Simulation summary

crystal	symmetry	system	theory	remark	result
CH2CH2I adsorbed on Ir(111) precovered with 3.1 acac per nm²	-	1.61 nm² cell, acac: acetylacetonate	r²SCAN+rVV10//rev-vdW-DF2	the same calculation in rev-vdW-DF2 missed its lab check on clean surfaces; the layer rearranges into a higher form than its reference, and a lower one may exist; an adsorbed state may be short-lived; the layer has a lower arrangement that the search missed; the search may have missed a lower arrangement of the layer; the clean surface's cell may differ in width	E_ads − E_ads(clean surface), positive if weaker 0.77 eV
tetragonal AlInP2	P-4m2, tetragonal	Nb_Al defect	hybrid DFT (HSE06)	-	minimum stable charge q_min -1 e
InAlP2 (P-4m2) with a substitutional Cd concentration of 3.4×10²⁰/cm³ (3.12% of Al lattice sites)	-	neutral dopants arranged periodically in an ordered alloy, fixed undoped r2SCAN cell, without spin-orbit interaction	DFT (r2SCAN)	not checked against measurements	energy of the conduction valley at 0.21 along Γ→Z above the CBM, undoped host 0.133 eV; doping-induced change in the separation from the CB minimum of the conduction valley at 0.21 along Γ→Z -0.009 eV; undoped-host energy of the conduction-band valley at R measured from the conduction band minimum 0.264 eV; Δ(ER − E_CBM) of the conduction valley at R on doping -0.014 eV
amorphous oxide with a metal composition of In:Ga:Zn = 3:2:1	-	In atom (with a share of the trapped electrons; neighbours O at 2.15, 2.23, 2.24, 2.26 and 2.61 Å; nearest metal In at 3.12 Å; 4.34 Å from the defect) at interstitial H (charge -1; as a hydroxyl; nearest metals Ga at 2.5 Å, In at 2.6 Å, Zn at 2.6 Å, Zn at 3.0 Å and In at 3.1 Å)	DFT (r2SCAN)	a learned potential made the glass; it may ionize in a larger cell; metals trap two of the electrons, and in HSE06 such forms are almost never as stable as charge +1; includes a lasting rearrangement of the glass	sphere-projected s population difference for the same atom (defective minus defect-free) 0.11
fragmentation of surface-bound Ni(cyclo[CCHCHCHCH])(NO) into Ni(NO) and cyclo[CCHCHCHCH] adsorbates on aluminum-terminated NiAl(100)	-	-	rev-vdW-DF2	this method missed its lab check; an adsorbate's ring lies on the surface, and has nearly left its metal; a lower path, on which other bonds change too, may exist	Ea from the adsorbed reactant 0.80 eV
orthorhombic HfO2	Pca21, orthorhombic	nearest-neighbor Y_Hf–Y_Hf pair, defect charge -1, electron spin 1/2, point symmetry ~C1	DD-PBE0 on HSE06 geometries	this charge is never the stable one; the electron may be partly the host's own	combined contribution of all hafnium atoms to the net spin magnetisation -0.03 electrons; combined contribution of all oxygen atoms to the net spin magnetisation 1.04 electrons; combined contribution of all yttrium atoms to the net spin magnetisation 0.00 electrons
initially bare hexagonal La2O3(0001), after adsorbing 7.5 HBr per nm²	-	1.20 nm² cell	RPBE//r²SCAN+rVV10	a rebuilt layer, which a real surface needn't reach	change in vacuum level on surface modification, aligned to the potential in the slab interior 1.18 eV
ZrHfO4	Pc, monoclinic	nearest-neighbor La_Hf–La_Zr pair, polar orthorhombic phase, Hf and Zr in alternate (001) planes, charge -1, spin 1/2, about C1 symmetry, nucleus: O with 1 Hf at 1.99 Å, 1 Zr at 2.15 Å, 1 O at 2.26 Å and 1 La at 2.57 Å, 2.26 Å from the atom with the most spin	hybrid DFT (HSE06)	this charge is never the stable one; the defect's images may have set the spin's place	principal component of A(¹⁷O) with the smallest absolute value 16.9 MHz; oxygen-17 hyperfine interaction tensor eigenvalue with the middle absolute value 18.4 MHz; ¹⁷O principal hyperfine coupling constant (largest in magnitude) -178 MHz; core correction A1c to the ¹⁷O Fermi-contact hyperfine coupling 56.1 MHz
amorphous In-Ga-Zn oxide (In:Ga:Zn = 3:1:2)	-	O atom (neighbours Ga at 1.89 Å (which has 5 O), In at 2.14 Å (6 O), In at 2.21 Å (6 O), In at 2.37 Å (5 O)), defect-free, quenched sample 7, 1 eV broadening, energy scale calibrated to ZnO's measured peak	r²SCAN with half a core hole	such values missed their lab check; a learned potential made the glass	rising-edge energy at 0.25 Mb in the O K-edge absorption spectrum 531.72 eV; spectral centroid Ec of the oxygen K-edge absorption in the range 528 to 548 eV 538.81 eV; position of the 1st of 2 absorption peaks at the O K edge 533.9 eV; E_peak (O K-edge XAS, 2nd of 2 peaks) 538.8 eV
the reaction COOH* → CO2* + H* on Hf/N-terminated HfN(100)	-	-	harmonic transition-state theory on rev-vdW-DF2	this method missed its lab check on barriers	log10 kf(200 °C) in s⁻¹ 3.1; log10 kf(300 °C) in s⁻¹ 4.8; log10 kf(400 °C) in s⁻¹ 6.0; 300 °C reverse rate constant per site at unit coverages, log10(k/s⁻¹) -1.5
Ru/Au(111) (single adatom, B step, triangular microfacet)	-	-	transition-state theory on RPBE with r²SCAN+rVV10's prefactor	the same calculation in r2SCAN+rVV10 missed its lab check on barriers; a lower site may have been missed; the adatom is metastable, as it's lower once it enters or rearranges the surface	hopping rate per path along the step edge, at its foot, at 25 °C 7200 s⁻¹; hopping rate per path along the step edge, at its foot, at 100 °C 380000 s⁻¹; hopping rate per path along the step edge, at its foot, at 250 °C 3.5e+07 s⁻¹; hopping rate per path along the step edge, at its foot, at 400 °C 4.3e+08 s⁻¹
amorphous In-Ga-Zn oxide (In:Ga:Zn = 2:1:3)	-	Zn atom (neighbours O at 1.95, 2.01 and 2.02 Å; H at 1.68 Å; nearest metal Zn at 2.67 Å; 1.68 Å from the defect) at interstitial H (charge -1; as H on metal; nearest metals Zn at 1.7 Å, Zn at 1.9 Å, Zn at 2.5 Å, Zn at 2.8 Å and Zn at 3.1 Å)	LAK on r²SCAN geometries	such values missed their lab check; a learned potential made the glass; usually not the lowest form at this charge; includes a lasting rearrangement of the glass	⁶⁷Zn C_Q 17.6 MHz; EFG asymmetry parameter η 0.53